Simulation summary

DFT (PBEsol) predicts that tetragonal Ni2PtCu5 (space group No. 139) has a formation energy from the elements of 0.0 eV per atom.
rVV10 gives trigonal ZnCdPb2O2S2 (space group No. 156) a reciprocal of the direction-averaged inverse hole effective mass of 0.599 mₑ, a G_Hill of 22.92 GPa, a Hill-averaged Young's modulus of 61.47 GPa, a single-crystal elastic constant C11 of 97.55 GPa and a single-crystal elastic constant C12 of 50.23 GPa.
r2SCAN meta-GGA gives monoclinic GaIn2RbI4 (space group No. 10) a formation energy from the elements of -0.9 eV per atom.
DFT (PBEsol) predicts that K2CaBr4 (space group I4/mmm) (on the lattice of Rb2CaBr4) has a reciprocal of the direction-averaged inverse hole effective mass of 1.929 mₑ.